DFT results

At the rVV10 level, trigonal Hf3 Se4 Te2 (space group P-3m1, no. 164) shows a K_0 of 32 GPa.
At the MACE-MPA-0 (machine-learned potential) level, hexagonal Cu1 In2 Pt1 Ti2 (space group P-6m2, no. 187) shows a K_0 of 112 GPa.
At the PET-MAD-S 1.6 (machine-learned potential) level, tetragonal Ba1 Ga1 Mg1 Sn2 (space group I-4m2, no. 119) shows a K_0 of 42 GPa.
At the PBEsol level, cubic Ag1 Ni1 Sc1 Sn1 (space group F-43m, no. 216) shows a K_0 of 120 GPa.
At the PBEsol level, tetragonal Al3 Ga1 Gd1 (space group I4mm, no. 107) shows a K_0 of 77 GPa.
According to LDA, hexagonal Pt1 Si1 Ti1 (space group P63mc, no. 186) has a K_0 of 185 GPa.
At the LDA level, trigonal Al2 C2 Sr1 (space group P-3m1, no. 164) shows a K_0 of 129 GPa.
According to PET-OMAD-S (machine-learned potential), tetragonal Al1 Y2 Zn1 (space group P4/mmm, no. 123) has a K_0 of 60 GPa.